Calculated properties

crystal  case  functional  remark  lowest segregation energy, referenced to a substitutional site in bulk Ru (negative values favour segregation) [eV]
Ta-doped (20-21)[1-210] symmetric tilt GB in hcp Ru  one impurity atom per 0.72 nm²  RPBE  the same calculation in r2SCAN missed its lab check  -0.51